cubic SbTc2Ti (Fm-3m) / r2SCAN+rVV10 / E_form -0.43 eV per atom